Simulation summary

WC predicts that AlVO4 (C2/m) has a computed VBM–CBM gap of 2.32 eV. DFT (LDA) gives orthorhombic Ta2VCN2 (Ama2) an average DOS within approximately ±0.4 eV of the Fermi level of 0.304 states/eV per atom. DFT (r2SCAN) gives IrAl (P3m1) a calculated density of 12.71 g cm⁻³, an average nearest-neighbour interatomic distance of 2.535 Å, a lattice constant a of 2.826 Å, a c-axis lattice parameter of 12.42 Å and an average nearest-neighbor distance at the 12-coordinate Ir site of 2.736 Å. Experimentally, IrAl (Pm-3m) has a density of 13.709 g/cm³ (X-ray). DFT (LDA) predicts that trigonal TiNb2MoN4 (P3m1) has a computed VBM–CBM gap of 0.00 eV. optB86b-vdW gives monoclinic Ag2TiCrS4 (P2/m) a net spin moment of 0.27 μB/atom. r²SCAN+D3(BJ)-ATM predicts that cubic Ba2GaNbO6 (Fm-3m) (+1.5% biaxial strain in the (111) plane) has a volume of 13.3 A^3/atom. r²SCAN+D3(BJ)-ATM gives monoclinic lanthanum niobate (P2/c) (on the lattice of LuNbO4) a lowest zone-center optical phonon frequency (negative if imaginary) of 96.19 cm-1, an average ε_∞ of 4.913 and a direction-averaged n(0) of 2.216. When unstrained LaNbO4 (fergusonite, C2/c) is measured, the refractive index is 2.094 (single crystal, middle principal value). DFT (r2SCAN) predicts that RhCo5 (P4/mmm) (on the lattice of RhCu5) has a lowest zone-center optical phonon frequency (negative if imaginary) of 100.8 cm-1. DFT-PBEsol gives tetragonal ordered Mg0.5Zn0.5S0.5Se0.5 (P-4m2) (+1% biaxial strain in the (001) plane) a lowest zone-center optical phonon frequency (negative if imaginary) of 53.12 cm-1, an average ε_∞ of 5.522, a direction-averaged n(0) of 2.350 and a birefringence (n_e − n_o) of -0.048. SevenNet-l3i5 (machine-learned potential) gives rhombohedral Hf2CS (R-3m) a bulk elastic modulus of 164 GPa. DFT-PBEsol gives Co4Pt5 (I4/mmm) a formation energy per atom of -0.06 eV/atom. DFT (LDA) gives tetragonal Sc2RuIr (P4/mmm) a volume of 15.6 A^3/atom. rMS-RPBEl predicts that cubic TaSn (P2_13) has a computed VBM–CBM gap of 0.00 eV. hybrid DFT (HSE06) gives BaPtSn2Si (I4mm) an average DOS within approximately ±0.4 eV of the Fermi level of 0.267 states/eV per atom, an arithmetic mean of the Voigt and Reuss shear moduli of 46.82 GPa, a Young's modulus (Voigt–Reuss–Hill average) of 116.7 GPa, a C11 of 136.6 GPa, a C12 of 39.23 GPa and a C13 of 50.66 GPa. DFT (r2SCAN) predicts that rhombohedral LaPtCu2 (R3m) has a calculated density of 9.832 g cm⁻³, an average nearest-neighbour interatomic distance of 2.620 Å, a lattice constant a of 4.266 Å, a c-axis lattice parameter of 14.82 Å and an average nearest-neighbor distance at the 10-coordinate Pt site of 2.805 Å. DFT (r2SCAN) gives orthorhombic ordered Rb0.5K0.5Sr0.25Ca0.75Sb (Fmm2) (remark: doubtful: two programs disagree under PBEsol) a hole effective mass m_h* harmonically averaged over directions of 2.492 m_e. DFT (r2SCAN) gives tetragonal CaMg2Pd3 (P4/mmm) a volume of 17.5 A^3/atom. DFT-PBEsol predicts that tetragonal WRuIr2 (P4/mmm) has a bulk elastic modulus of 372 GPa. DFT-PBEsol predicts that tetragonal ordered CsK0.5Rb0.5Te (P-4m2) has a volume of 52.3 A^3/atom. DFT-PBEsol gives Be2Zn3Se4Te (R3m) a formation energy per atom of -0.61 eV/atom. DFT-PBEsol gives tetragonal ordered SrMnSn0.75Ge0.25 (I4mm) (remark: not the ground state; doubtful: the cell and its end members may not have kept one structure) an alloy formation enthalpy from the P4/nmm parent compounds SrMnSn and SrMnGe of 14.58 meV atom⁻¹. DFT (LDA) predicts that cubic TaAuCuZn (F-43m) (on the lattice of HfAuCuZn) has an average DOS within approximately ±0.2 eV of the Fermi level of 0.453 states/eV per atom and a mean Fermi velocity ⟨v_F⟩ of 4.614 10⁵ m/s. DFT (r2SCAN) gives orthorhombic GaAl2B2N5 (Imm2) a lowest zone-center optical phonon frequency (negative if imaginary) of 164.3 cm-1, a lattice thermal conductivity (κ_xx + κ_yy + κ_zz)/3 at 300 K of 69.83 W/mK and a Tr(κ_L)/3 at 300 K with zero isotopic mass variance of 72.89 W/mK. DFT-PBEsol predicts that Hf3ZnN (Pm-3m) has a volume of 16.4 A^3/atom. DFT-PBEsol gives orthorhombic HfZrC (Pmn2_1) (remark: without LO-TO splitting) a highest optical phonon frequency at Γ of 618 cm-1. MACE-MPA-0 (machine-learned potential) predicts that orthorhombic InGa2N2As (Imm2) (-0.75% biaxial strain in the (001) plane) (remark: doubtful: it relaxed to a cell whose proportions differ from the given one's by over 8%) has a lowest zone-center optical phonon frequency (negative if imaginary) of 61.02 cm-1. N12-SX predicts that akimotoite (magnesium metasilicate) (R-3) (+3% uniaxial strain along [0001]) has a computed direct gap E_g,dir of 8.512 eV. Experimentally, unstrained MgSiO3 (enstatite, Pbca) has a band gap of 8.8 eV (300 K, normal-incidence specular reflectance). DFT (r2SCAN) predicts that HgZn2S3 (P63mc) has a calculated density of 5.491 g cm⁻³, an average nearest-neighbour interatomic distance of 2.365 Å, a lattice constant a of 3.907 Å, a c-axis lattice parameter of 19.56 Å and an average nearest-neighbor distance at the 4-coordinate Hg site of 2.524 Å. r²SCAN+rVV10 gives cubic trichromium silicide (Pm-3n) (-2% biaxial strain in the (111) plane) an average DOS within approximately ±0.2 eV of the Fermi level of 0.624 states/eV per atom, a strain energy per atom of 15.73 meV atom⁻¹ and an average in-plane stress (tensile positive) of -11.65 GPa. r²SCAN+rVV10 predicts that tetragonal BaCo2GeP (I4mm) has an average DOS within approximately ±0.2 eV of the Fermi level of 0.448 states/eV per atom. HISS gives monoclinic ordered Sn0.25Ge0.125Si0.625 (Pm) (remark: doubtful) an average electron effective mass of 0.23 m_e. DFT (r2SCAN) predicts that tetragonal Zr4PdZn (P4/mmm) has an average DOS within approximately ±0.2 eV of the Fermi level of 0.661 states/eV per atom, a free-carrier plasma energy averaged over all directions of 3.656 eV, a Drude ħω_p (ab-plane component) of 3.937 eV, a Drude plasma energy ħω_p along the c axis of 3.016 eV, a ρ_0λ averaged over transport directions of 15.29 10⁻¹⁶ Ω m² and a ρ_0λ within the basal plane of 13.48 10⁻¹⁶ Ω m².